DFT results

BeAlGaTe4 (space group I-4), 1 + 1 superlattice; PET-OMat-S+D3(BJ) (machine-learned potential); Hill-averaged shear modulus GH: 26.33 GPa; VRH-averaged elastic modulus E: 64.55 GPa; C11: 63.35 GPa; C12: 30.56 GPa; C13: 27.19 GPa; C33: 57.46 GPa
MgYCuP2 (space group P3m1); PET-OMAD-S (machine-learned potential); Hill-averaged shear modulus GH: 44.70 GPa; VRH-averaged elastic modulus E: 113.1 GPa; C11: 165.5 GPa; C12: 52.16 GPa; C13: 52.66 GPa; C33: 97.35 GPa
CoCuAuNi2 (space group Pmn21), 2 + 2 superlattice; MACE-MPA-0 (machine-learned potential); Hill-averaged shear modulus GH: 63.05 GPa; VRH-averaged elastic modulus E: 167.1 GPa; Poisson's ratio (Hill): 0.325; polycrystalline longitudinal sound velocity: 4.612 km/s; polycrystalline shear wave velocity: 2.348 km/s; θD from the mean sound velocity: 335.9 K
Cr4CoNiB4 (space group Pmmn), 2 + 2 superlattice; MACE-MPA-0 (machine-learned potential); Hill-averaged shear modulus GH: 181.2 GPa; VRH-averaged elastic modulus E: 450.7 GPa; Poisson's ratio (Hill): 0.243; polycrystalline longitudinal sound velocity: 8.708 km/s; polycrystalline shear wave velocity: 5.071 km/s; θD from the mean sound velocity: 814.6 K
CoNiAlSi2 (space group P2/c), 2 + 2 superlattice; SevenNet-l3i5 (machine-learned potential); Hill-averaged shear modulus GH: 39.60 GPa; VRH-averaged elastic modulus E: 108.3 GPa; Poisson's ratio (Hill): 0.368; polycrystalline longitudinal sound velocity: 5.994 km/s; polycrystalline shear wave velocity: 2.743 km/s; θD from the mean sound velocity: 394.8 K
Ag3Au3Sn2 (space group Pmn21), 2 + 2 superlattice; PET-MAD-S 1.6 (machine-learned potential); Hill-averaged shear modulus GH: 15.26 GPa; VRH-averaged elastic modulus E: 43.19 GPa; Poisson's ratio (Hill): 0.415; polycrystalline longitudinal sound velocity: 2.899 km/s; polycrystalline shear wave velocity: 1.107 km/s; θD from the mean sound velocity: 139.6 K
HfMn2Co2Zn (space group P-4m2), 2 + 2 superlattice; SevenNet-l3i5 (machine-learned potential); Hill-averaged shear modulus GH: 44.23 GPa; VRH-averaged elastic modulus E: 119.7 GPa; Poisson's ratio (Hill): 0.353; polycrystalline longitudinal sound velocity: 4.380 km/s; polycrystalline shear wave velocity: 2.087 km/s; θD from the mean sound velocity: 298.4 K
LaScAl4 (space group F-43m), 1 + 1 superlattice; SevenNet-0 (machine-learned potential); Hill-averaged shear modulus GH: 24.20 GPa; VRH-averaged elastic modulus E: 65.76 GPa; highest zone-center phonon frequency of the computed cell: 320.6 cm⁻¹; Poisson's ratio (Hill): 0.359; polycrystalline longitudinal sound velocity: 5.281 km/s; polycrystalline shear wave velocity: 2.478 km/s
Ti2TaMoCu2 (space group P21/m), 2 + 2 superlattice; EAM (force field); Hill-averaged shear modulus GH: 53.41 GPa; VRH-averaged elastic modulus E: 140.2 GPa; Poisson's ratio (Hill): 0.312; polycrystalline longitudinal sound velocity: 4.703 km/s; polycrystalline shear wave velocity: 2.456 km/s; θD from the mean sound velocity: 327.3 K
Cs2AuCuTeSe (space group Cm), 1 + 1 superlattice; PET-OMat-S+D3(BJ) (machine-learned potential); Hill-averaged shear modulus GH: 5.72 GPa; VRH-averaged elastic modulus E: 15.24 GPa; highest zone-center phonon frequency of the computed cell: 284.1 cm⁻¹; Poisson's ratio (Hill): 0.332; polycrystalline longitudinal sound velocity: 2.107 km/s; polycrystalline shear wave velocity: 1.056 km/s
BaSrGaNbO6 (space group R-3m), 2 + 2 superlattice; SevenNet-0 (machine-learned potential); Hill-averaged shear modulus GH: 74.57 GPa; VRH-averaged elastic modulus E: 191.6 GPa; Poisson's ratio (Hill): 0.285; polycrystalline longitudinal sound velocity: 6.396 km/s; polycrystalline shear wave velocity: 3.509 km/s; θD from the mean sound velocity: 492.1 K
Al2Ga2Se3STe2 (space group Pm), 2 + 2 superlattice; SevenNet-l3i5 (machine-learned potential); Hill-averaged shear modulus GH: 11.81 GPa; VRH-averaged elastic modulus E: 30.35 GPa; Poisson's ratio (Hill): 0.285; polycrystalline longitudinal sound velocity: 3.111 km/s; polycrystalline shear wave velocity: 1.707 km/s; θD from the mean sound velocity: 183.6 K
Co2V2Se3S3 (space group P-1), 2 + 2 superlattice; MACE-MPA-0 (machine-learned potential); Hill-averaged shear modulus GH: 39.56 GPa; VRH-averaged elastic modulus E: 99.23 GPa; Poisson's ratio (Hill): 0.254; polycrystalline longitudinal sound velocity: 4.671 km/s; polycrystalline shear wave velocity: 2.682 km/s; θD from the mean sound velocity: 347.0 K
SrMg2SnGe (space group I4mm), 1 + 1 superlattice; PET-OMat-S (machine-learned potential); Hill-averaged shear modulus GH: 21.99 GPa; VRH-averaged elastic modulus E: 55.78 GPa; highest zone-center phonon frequency of the computed cell: 242.8 cm⁻¹; Poisson's ratio (Hill): 0.269; polycrystalline longitudinal sound velocity: 4.094 km/s; polycrystalline shear wave velocity: 2.303 km/s
MgYAu2Zn2 (space group P-3m1); SevenNet-l3i5 (machine-learned potential); Hill-averaged shear modulus GH: 17.40 GPa; VRH-averaged elastic modulus E: 48.74 GPa; C11: 138.1 GPa; C12: 101.6 GPa; C13: 53.95 GPa; C33: 87.97 GPa
Co2HfSiGe (space group I4mm), 1 + 1 superlattice; MACE-MPA-0 (machine-learned potential); Hill-averaged shear modulus GH: 80.45 GPa; VRH-averaged elastic modulus E: 207.6 GPa; highest zone-center phonon frequency of the computed cell: 405.6 cm⁻¹; Poisson's ratio (Hill): 0.290; polycrystalline longitudinal sound velocity: 5.377 km/s; polycrystalline shear wave velocity: 2.923 km/s
CaHfSb2 (space group R-3m); PET-OMat-S (machine-learned potential); Hill-averaged shear modulus GH: 27.80 GPa; VRH-averaged elastic modulus E: 71.77 GPa; C11: 91.64 GPa; C12: 33.53 GPa; C13: 46.14 GPa; C33: 80.02 GPa
Pt2Cu3Au3 (space group P2/m), 1 + 1 superlattice; PET-OMAD-S (machine-learned potential); Hill-averaged shear modulus GH: 52.16 GPa; VRH-averaged elastic modulus E: 142.9 GPa; Poisson's ratio (Hill): 0.370; polycrystalline longitudinal sound velocity: 3.871 km/s; polycrystalline shear wave velocity: 1.759 km/s; θD from the mean sound velocity: 242.5 K
LaAlSe2 (space group Pm); DFT (PBEsol); Hill-averaged shear modulus GH: 40.67 GPa; VRH-averaged elastic modulus E: 101.1 GPa; highest zone-center phonon frequency of the computed cell: 319.4 cm⁻¹; Poisson's ratio (Hill): 0.243; polycrystalline longitudinal sound velocity: 4.607 km/s; polycrystalline shear wave velocity: 2.685 km/s
BaSrSe4Te2 (space group P-4), 1 + 1 superlattice; MACE-MPA-0 (machine-learned potential); Hill-averaged shear modulus GH: 12.48 GPa; VRH-averaged elastic modulus E: 32.69 GPa; highest zone-center phonon frequency of the computed cell: 192.0 cm⁻¹; Poisson's ratio (Hill): 0.309; polycrystalline longitudinal sound velocity: 2.870 km/s; polycrystalline shear wave velocity: 1.509 km/s
Er2Ir3Ga (space group R-3m); MACE-MPA-0 (machine-learned potential); Hill-averaged shear modulus GH: 53.34 GPa; VRH-averaged elastic modulus E: 143.8 GPa; C11: 243.5 GPa; C12: 110.3 GPa; C13: 110.6 GPa; C33: 265.6 GPa
TiTaBi (space group P4/nmm); SevenNet-0 (machine-learned potential); Hill-averaged shear modulus GH: 37.22 GPa; VRH-averaged elastic modulus E: 100.3 GPa; C11: 151.6 GPa; C12: 91.41 GPa; C13: 89.97 GPa; C33: 144.8 GPa
Nb5RuSi2 (space group P-4m2); MACE-MPA-0 (machine-learned potential); Hill-averaged shear modulus GH: 85.71 GPa; VRH-averaged elastic modulus E: 226.0 GPa; C11: 360.4 GPa; C12: 121.8 GPa; C13: 127.7 GPa; C33: 389.8 GPa
LiHg2InSe2S2 (space group P-4), 2 + 2 superlattice; MACE-MPA-0 (machine-learned potential); Hill-averaged shear modulus GH: 15.13 GPa; VRH-averaged elastic modulus E: 39.85 GPa; Poisson's ratio (Hill): 0.317; polycrystalline longitudinal sound velocity: 3.133 km/s; polycrystalline shear wave velocity: 1.621 km/s; θD from the mean sound velocity: 180.4 K
Nb2CoIrSi2 (space group P-4m2), 1 + 1 superlattice; HSE06 hybrid DFT; Hill-averaged shear modulus GH: 109.4 GPa; VRH-averaged elastic modulus E: 281.8 GPa; Poisson's ratio (Hill): 0.288; polycrystalline longitudinal sound velocity: 6.502 km/s; polycrystalline shear wave velocity: 3.548 km/s; θD from the mean sound velocity: 470.4 K
HfZrNi2Cu2Al2 (space group P-3m1), 2 + 2 superlattice; PET-OMat-S (machine-learned potential); Hill-averaged shear modulus GH: 64.05 GPa; VRH-averaged elastic modulus E: 166.0 GPa; C11: 226.1 GPa; C12: 95.73 GPa; C13: 86.33 GPa; C33: 229.8 GPa
Nb2V2PdIn (space group Cmm2), 2 + 2 superlattice; PET-OMAD-S (machine-learned potential); Hill-averaged shear modulus GH: 46.93 GPa; VRH-averaged elastic modulus E: 128.1 GPa; Poisson's ratio (Hill): 0.365; polycrystalline longitudinal sound velocity: 4.999 km/s; polycrystalline shear wave velocity: 2.304 km/s; θD from the mean sound velocity: 307.1 K
YLuBi2O8 (space group C2), 1 + 1 superlattice; SevenNet-l3i5 (machine-learned potential); Hill-averaged shear modulus GH: 50.89 GPa; VRH-averaged elastic modulus E: 133.1 GPa; highest zone-center phonon frequency of the computed cell: 603.7 cm⁻¹; Poisson's ratio (Hill): 0.308; polycrystalline longitudinal sound velocity: 4.673 km/s; polycrystalline shear wave velocity: 2.463 km/s
Hf4GaGe (space group P4/nbm), 1 + 1 superlattice; PET-MAD-S 1.6 (machine-learned potential); Hill-averaged shear modulus GH: 74.94 GPa; VRH-averaged elastic modulus E: 183.4 GPa; Poisson's ratio (Hill): 0.224; polycrystalline longitudinal sound velocity: 4.141 km/s; polycrystalline shear wave velocity: 2.470 km/s; θD from the mean sound velocity: 303.5 K
SrCoPdGa (space group P21/m), 2 + 2 superlattice; MACE-MPA-0 (machine-learned potential); Hill-averaged shear modulus GH: 19.50 GPa; VRH-averaged elastic modulus E: 50.36 GPa; Poisson's ratio (Hill): 0.292; polycrystalline longitudinal sound velocity: 3.278 km/s; polycrystalline shear wave velocity: 1.778 km/s; θD from the mean sound velocity: 211.7 K
AgNi (space group Cmmm); EAM (force field); Hill-averaged shear modulus GH: 33.69 GPa; VRH-averaged elastic modulus E: 91.99 GPa; highest zone-center phonon frequency of the computed cell: 263.0 cm⁻¹; Poisson's ratio (Hill): 0.365; polycrystalline longitudinal sound velocity: 4.075 km/s; polycrystalline shear wave velocity: 1.879 km/s
U2CuAuSn2 (space group P-3m1), 2 + 2 superlattice; MACE-MPA-0 (machine-learned potential); Hill-averaged shear modulus GH: 33.75 GPa; VRH-averaged elastic modulus E: 91.31 GPa; Poisson's ratio (Hill): 0.353; polycrystalline longitudinal sound velocity: 3.412 km/s; polycrystalline shear wave velocity: 1.628 km/s; θD from the mean sound velocity: 197.1 K